Computed values

Formula & Symmetry & Method & Fixed-lattice temperature coefficient of the bandgap dE_g/dT around 300 K using r2SCAN phonons [meV/K] \\
\hline
cubic AsB & F-43m, No. 216 & r2SCAN & -0.176 \\